Computed values

We ran r2SCAN+rVV10 on the reaction Ge-Ge + H2O → Ge-OH + H-Ge of one molecule with one Ge-Ge bond in amorphous GeSe (at one 2.47 Å bond picked as typical, with the attacked Ge bonded to 2 Se and 2 Ge, and the leaving Ge to 2 Se and 2 Ge at angles of 91°, 102° and 151° to the bond, before the molecule comes) (remark: a learned potential made the glass) and found that its net atomic charge on the attacked Ge (Bader) is 0.53 e and its Bader charge on the leaving Ge atom is 0.52 e.